At the rev-vdW-DF2 level, the ML HfSe2/ML In2Te3 vdW heterostructure (In2Te3 in the polar α-In2Se3 phase) (change from polarization away from HfSe2 to polarization toward it, 2×2 on √3×√3R30°, polar layer strained) (remark: not checked against measurements; rough, as the gap is nearly or fully closed; sensitive to the choice of valence shells) shows a change in areal energy density of 0.45 meV/Å².
At the r2SCAN+rVV10 level, monolayer SnSe2 on a polar monolayer of CuBiP2Se6 (√3×√3 on 1×1 cells, rotated by 30°, the polar layer strained to fit, as the polar layer's dipole switches from away from SnSe2 to toward it) (remark: not checked against measurements) shows a change in areal energy density of -0.67 meV/Å², a change in the vacuum-to-vacuum electrostatic potential difference, Δ(φ_above − φ_below) of 0.532 V, a change in ΔE_V (E_V of SnSe2 minus E_V of the polar layer) of -0.240 eV and a change in the mean on-site electrostatic potential of SnSe2 referenced to that of the polar layer of 0.254 V.